First-principles data

effective-mass theory with HSE06 parameters and dopant level, in ionisation statistics gives Mg-doped GaP (1.2×10¹⁶ cm⁻³) under +0.44% strain a freeze-out temperature of 114 K.
effective-mass theory with HSE06 parameters and dopant level, in ionisation statistics gives 1×10¹³ cm⁻³ Cd-doped InP with +0.6% lattice strain a freeze-out temperature of 46.3 K.